DFT results

A surface Ta atom (bonded to 3 N, and to O of the adsorbate; level with the adsorbate-free surface's top heavy atom; one of 2 alike) beside reacted HCOOH (split into CH2O (on Ta) and O (on Ta)) on bare θ-TaN(0001), ending in Ta (coverage = 1.12/nm2) was studied in PBEsol ΔSCF on r²SCAN+rVV10 geometries (remark: its lab check passed, but had no case like this; the surface is metastable, as it has a lower form; other products may be lower), where its Ta 4f7/2 chemical shift referenced to the substrate's own Ta 4f7/2 line equals -0.40 eV.